Bi3SeS2I3 (P31m, No. 157) was studied in r2SCAN+D4, where its mass density equals 6.26 g/cm^3 and its decomposition energy (negative if stable) equals 30 meV/atom.

Ni2MnTa6 (I4/mcm, No. 140) (without spin polarization) was studied in DFT-r2SCAN, where its mean atomic volume equals 16 Å³/atom.

Within DFT-HSE06, NaK2Sb (P6_3/mmc, No. 194) is found to have a calculated smallest direct band-gap energy Eg,dir of 1.00 eV.

Within HSEsol, RaAl2Se4 (P2/m) is found to have a mean atomic volume of 31 Å³/atom.